{"compound": "Al(CH2CHCH2)(N(CH3)2)* → Al(CH2CHCH2)* + N(CH3)2* on Al/Rh-terminated RhAl(110)", "method": "RPBE//rev-vdW-DF2", "remark": "this method puts whole depositions too far uphill", "reaction energy with each species adsorbed separately [eV]": 0.55}
{"compound": "amorphous SiO2 with a methylated surface, used as a model of SiOCH, having 2.8 Si-CH3 and 1.4 OH per square nanometer", "system": "reaction Ru(dmbd)(CO)3 → Ru(dmbd)(CO)2* + CO (Ru(dmbd)(CO)3 = tricarbonyl(2,3-dimethylbutadiene)ruthenium) at a full inhibitor layer of (dimethylamino)trimethylsilane (bound by SiMe3(NMe2) + H* → SiC3H9* + C2H7N; 0.7 per nm²), surface cell area 1.45 nm², p = 10 Pa", "method": "transition-state theory on rev-vdW-DF2//r2SCAN+rVV10", "remark": "not checked against measurements; a product has no bond to the surface, and might desorb; from a constrained structure, not a true saddle; one patch of a glass that a learned potential made; the slab may have a lower form; with estimated vibrations", "log10 of the net rate per site in s⁻¹ at 150 °C, for this reaction in the absence of competing ones": -19.2, "log10 of the net rate per site in s⁻¹ at 250 °C, for this reaction in the absence of competing ones": -15.9, "log10 of the net rate per site in s⁻¹ at 350 °C, for this reaction in the absence of competing ones": -13.6}
{"compound": "ScAl3", "space_group": "No. 221", "system": "gallium replacing aluminum (Ga(Al)), Δμ_i ≤ 0 and vacancy E_f ≥ 0 as the only bounds on the rich limits, no limits from other compounds", "method": "DFT (r2SCAN)", "remark": "not checked against measurements", "defect formation energy of dissolved Ga, Al-rich chemical potentials, bulk Ga reference [eV]": -0.06, "defect formation energy of dissolved Ga, Sc-rich chemical potentials, bulk Ga reference [eV]": -0.72}
{"compound": "single Al adatom on monolayer MoS2 under 1.5% of biaxial tension", "method": "r2SCAN+rVV10", "remark": "this method missed its lab check on metal adatoms; may depend on the cell and k-mesh", "E_ads (vs. isolated atom, negative = bound) [eV]": -1.762}
{"compound": "GaInZnO4", "space_group": "No. 160", "system": "aluminum replacing gallium (Al(Ga)), 1 × 10²⁰ neutral defects per cm³, ordered configuration, averaged over crystal directions", "method": "HSE06 (partly with r2SCAN force constants) + T-matrix and Boltzmann transport", "remark": "the same calculation in r2SCAN missed its lab check; the real, disordered material conducts heat much less well", "LTC at 300 K with the defect modelled solely by its mass difference ΔM [W/mK]": 24.8, "phonon thermal conductivity at 300 K with defect-induced force-constant changes but no mass difference [W/mK]": 25.2}
{"compound": "amorphous Al2O3 with 7.2 OH per nm²", "system": "reaction SiMe3Cl → SiC3H9* + Cl* (SiMe3Cl = chlorotrimethylsilane), 1.11 nm² cell", "method": "r2SCAN+rVV10", "remark": "not checked against measurements; one patch of a glass that a learned potential made; the slab has a lower form", "energy of the adsorbed products relative to the separated reactants [eV]": -0.95}
{"compound": "gaseous W(CO)(NH3)", "system": "name: ammine(carbonyl)tungsten", "method": "ωB97M-V//ωB97X-D3(BJ)", "remark": "not checked against measurements", "IE_v [eV]": 5.90, "adiabatic ionization energy [eV]": 5.86}
{"compound": "reaction Pt(CH3)2(Cp)* → Pt(CH3)2* + (Cp)* on Si-terminated PtSi(011) (axes b < a < c)", "method": "RPBE//rev-vdW-DF2", "remark": "the barrier may be far too high, as the path may not begin at the reactant's lowest pose", "intrinsic activation energy of the surface step, from the adsorbed reactant [eV]": 0.09}